crystal; space group; theory; remark; magnetization M [μB/atom]; observed
hcp scandium; -; r²SCAN+rVV10; -; 0.68; -
EuPd2Si2; I4/mmm; BLYP; in its own antiferromagnetic order; 0.00; -
magnesium nickel carbide MgNi₃C; No. 221; rVV10; -; 0.00; -
manganese orthosilicate (Mn₂SiO₄); No. 62; PBE0; in its own antiferromagnetic order; 0.00; -
zincochromite (zinc chromite); -; vdW-DF3-opt2; in its own antiferromagnetic order; 0.00; -
LaCoGe3; I4mm; HSEsol; -; 0.00; -
niobium (Nb); No. 229; BEEF-vdW; -; 0.00; -
gupeiite (triiron silicide); -; AM05; -; 1.20; saturation moment per atom = 1.2 μB (DO3, extrapolated to 0 K)